Calculated properties

YAgSn (P63mc) (r2SCAN structure) was studied in r2SCAN + spin-orbit coupling, where its Sharvin conductance per unit area through the (0001) plane equals 0.0620 ×10¹⁵ S/m², its Sharvin conductance per unit area through the (10$\bar{1}$0) plane equals 0.0991 ×10¹⁵ S/m², its Sharvin conductance per unit area through the (11$\bar{2}$0) plane equals 0.102 ×10¹⁵ S/m² and its Sharvin conductance per unit area through the (10$\bar{1}$1) plane equals 0.0930 ×10¹⁵ S/m².
A Ga atom (neighbours O at 1.77 and 1.83 Å; H at 1.75 Å; nearest metal Zn at 2.62 Å; 1.63 Å from the defect) with the most spin in its sphere at an O vacancy holding one H (charge 0; as H on metal; the missing O was bonded to 2 Ga and 1 Zn; nearest metals Ga at 1.6 Å, Ga at 1.9 Å, Zn at 2.5 Å, Zn at 3.0 Å and Zn at 3.3 Å) in amorphous ternary oxide containing gallium and zinc in a mole ratio of 1 to 1 was studied in r²SCAN (remark: not checked against measurements; a learned potential made the glass; this method's Ga and In couplings were 30 to 70% too small in two measured radicals; the isotropic part lacks core polarization; this form is never the stable one in HSE06), where its ⁶⁹Ga Fermi-contact hyperfine constant equals 1987 MHz, its ⁶⁹Ga principal HFCC (smallest in magnitude) equals 1907 MHz, its intermediate-magnitude principal value of the ⁶⁹Ga hyperfine tensor equals 1917 MHz and its ⁶⁹Ga HFC tensor principal value of greatest magnitude equals 2137 MHz.
polar orthorhombic (Pca2_1) Hf$_{0.5}$Zr$_{0.5}$O$_{2}$, La on 12.5% of cation sites, Ti on 6.25% of cation sites, compensating O vacancies on 3.12% of O sites (fully relaxed, one Hf$_{13}$Zr$_{13}$La$_{4}$Ti$_{2}$O$_{62}$ SQS, uniform shift-across (SA) switching path through Pbcm, O passing through the cation planes) was studied in HSE06 on r2SCAN+rVV10 geometries (remark: not checked against measurements; includes an atom's hop to another site), where its ΔE$_{sw}$ (switching barrier) equals 200.0 meV per formula unit.
An O atom (of a hydroxyl; neighbours In at 2.25 Å (which has 5 O), In at 2.30 Å (6 O), In at 2.35 Å (6 O); H at 0.996 Å; 1.0 Å from the defect) at interstitial H (charge +1; as a hydroxyl; nearest metals In at 2.6 Å, In at 2.6 Å, In at 2.9 Å, In at 3.0 Å and In at 3.2 Å) in In$_{2}$O$_{3}$ with an amorphous structure (1 eV smearing, energy calibration from the experimental ZnO peak position) was studied in r2SCAN with a full core hole (remark: not checked against measurements; a learned potential made the glass), where its cross section at the 1st of 3 maxima in the O K-edge NEXAFS spectrum equals 0.85 Mb, its oxygen K-edge photoabsorption cross section at peak 2 of 3 equals 1.16 Mb and its O K-edge absorption cross section at the 3rd of 3 peaks equals 1.19 Mb.
the reaction CH3NCH2* → CH3NCH* + H* on Al/Ni-terminated NiAl(110) was studied in rev-vdW-DF2 (remark: this method missed its lab check), where its activation energy from the adsorbed reactant equals 0.41 eV and its energy of the activated complex relative to the reactant in the gas phase equals -0.74 eV.
A Ga-for-Al substitution (GaAl) in cubic ordered In$_{0.75}$Al$_{0.25}$As (No. 215) (ordered alloy) was studied in r2SCAN+rVV10 with HSE06 band edges, where its only stable charge state equals 0.00 e.
Within r2SCAN+rVV10, a surface Ru atom (bonded to 2 H, O and 9 Ru; 1.1 Å below the adsorbate-free surface's top heavy atom) beside reacted SiH3(NMe2) (split into C2H7NSi (on Ru) and 2 × H (on Ru)) on Ru(0001), with a quarter layer of O in hcp hollows (2×2) (coverage 0.99 per nm²) (remark: other products may be lower) is found to have a smallest bonded Ru–H distance of 1.95 Å, a maximum Ru–H bond length of 1.96 Å, a bond distance R(Ru–O) of 2.02 Å, a shortest Ru-Ru bond distance of 2.63 Å and a Ru-Ru bond length (max) of 2.79 Å.
Within r2SCAN+rVV10, Cd-substituted wurtzite ZnO (16.7% cation-site substitution) (fully relaxed, single Zn$_{40}$Cd$_{8}$O$_{48}$ SQS) is found to have a cell volume per cation of 24.66 Å³, a c/a ratio of 1.603 and a mean internal coordinate u of 0.3813.
Within r2SCAN-D4//ωB97X-D3(BJ), the gas-phase dissociative ionization e⁻ + ZnMe(O2CH) → Zn(O2CH)⁺ + CH3 + 2 e⁻ (remark: not checked against measurements) is found to have a reaction threshold energy from thermochemistry at 0 K of 11.34 eV.
An O atom (bonded to 1 In, 1 Ga and 1 Zn; 3.11 Å from the defect) at an O vacancy holding two H (charge +2; as one H on metal and a hydroxyl; the missing O was bonded to 3 In; nearest metals In at 2.0 Å, In at 2.1 Å, In at 2.3 Å, Zn at 3.1 Å and In at 3.2 Å) in InGaZnO$_{4}$ with an amorphous structure was studied in r²SCAN (remark: not checked against measurements; a learned potential made the glass; without the cell's charged background, about 0.2 eV higher per unit of positive charge; with the core hole its sign may differ), where its O 1s BE shift (initial state only) vs. mean O BE of the defect-free film equals -0.24 eV and its initial-state O 1s core-level binding energy shift relative to the same atom in the defect-free structure equals -0.05 eV.
A Li-for-Si substitution (LiSi) in quartz (SiO$_{2}$) (No. 154) was studied in r2SCAN with HSE06 band edges (remark: not converged with the cell's size; the host's gap may be too narrow; the carriers probably lie mostly on the host's atoms), where its triple donor level (3+/2+) above E$_{v}$ equals 1.37 eV and its triple donor level (3+/2+) below E$_{c}$ equals 6.42 eV.
An O atom (bonded to 4 In; 2.74 Å from the defect) at an O vacancy holding two H (charge 0; as two H on metals; the missing O was bonded to 3 In and 1 Zn; nearest metals In at 2.1 Å, In at 2.1 Å, In at 2.1 Å, In at 3.3 Å and In at 3.8 Å) in amorphous In-Ga-Zn-O (In:Ga:Zn = 4:1:1) was studied in r²SCAN (remark: such values missed their lab check; a learned potential made the glass; includes a lasting rearrangement of the glass), where its ¹⁷O quadrupolar coupling constant C_Q equals 1.37 MHz and its asymmetry η$_{Q}$ of the quadrupole coupling tensor equals 0.60.